Simulation summary

* clean InN (11-20) facet, reaction H2O(g) → OH* + H* (dissociative adsorption; OH goes to the In atom and H to the N atom) at two bonded surface atoms (bare In and bare N), 1.40 nm² cell: r²SCAN+rVV10 TS distance between the O and In atoms that become bonded 2.22 Å, TS distance between the H and N atoms that become bonded 1.36 Å, TS bond length of the O–H bond that is cleaved 1.20 Å, lower bound on the imaginary frequency of the transition state 1118 cm-1